DFT results

Formula; Case; Theory; Remark; Stable defect charge at EF − EV = 0, with EV that of GaN [e]; Lowest-energy charge state with the Fermi level at the GaN CBM [e]
N DB with three Ga back bonds near the SiO2/(1-100) GaN interface; 0.9 Å into the GaN from interface 2; TASK; "one site in one model; shallow levels aren't counted"; 0.00; -1